Calculated properties

| compound | symmetry | case | functional | result |
|---|---|---|---|---|
| TiHfSrBaO6 | F-43m, #216 | - | SevenNet-l3i5 (machine-learned potential) | elastic-constant Debye temperature TD 518.7 K |
| SnTiS4 | P2/m, #10 | two-dimensional crystal, 1 monolayer | PBE+D3(BJ) | average distance from each atom to its closest neighbor 2.472 Å; distance between the outermost atomic planes 2.923 Å; a-axis lattice constant 3.514 Å; b-axis length 6.223 Å |
| In3As2Sb | P3m1, #156 | (11-20) surface, 8.8 Å slab | hybrid DFT (HSE06) | calculated direct band gap 1.397 eV |
| ZnHgS2 | P3m1, #156 | - | SevenNet-0 (machine-learned potential) | atomic volume 23.5 A^3/atom |